Calculated properties

crystal, symmetry, case, functional, remark, activation energy for net-transport (non-tracer) diffusion of Si along the c axis at 300 °C [eV], log₁₀(Dc / cm² s⁻¹) for net Si transport at 100 °C (non-tracer), log₁₀(Dc / cm² s⁻¹) for net Si transport at 300 °C (non-tracer), log₁₀(Dc / cm² s⁻¹) for net Si transport at 400 °C (non-tracer), "frequency factor D0 for net transport of silicon along c, as distinct from tracer diffusion [cm²/s]", "ΔV* for Si diffusion ∥ c (net transport, not tracer) [atomic volumes]"
WSi2, I4/mmm, 0.2 at.% excess Si, r2SCAN + transition-state theory with r2SCAN vibrations, this method missed its lab check on diffusion in compounds; may not be converged with the cell's size; a lower path may exist, 4.31, -57.6, -37.3, -31.7, 4, 1.52